Compound  Symmetry  Functional  Result
monoclinic Cs3Ce2AcTe6  C2/m  r²SCAN+rVV10  Ce–Te nearest-neighbor distance 3.23 angstrom; Ac–Te nearest-neighbor distance 3.33 angstrom; Cs–Te nearest-neighbor distance 3.77 angstrom
Na2CuHgF6  P21/c  r²SCAN+U  Cu–F nearest-neighbor distance 1.91 angstrom; Hg–F nearest-neighbor distance 2.13 angstrom; Na–F nearest-neighbor distance 2.27 angstrom